Computed values

compound, space group, method, result
Ba1 Mn1 O7 P2, P-1, r2SCAN+U, electron band mass 0.57 mₑ
Ca3 Cl2 Fe2 O5, I4/mmm, r2SCAN+U+rVV10 shifted to the HSE06 gap, refractive index extrapolated to infinite wavelength 2.01; ε∞ 4.03; real part of the complex refractive index at 589 nm 2.07; long-wavelength Δn 0.044; birefringence at a wavelength of 589 nm 0.060; constringence 22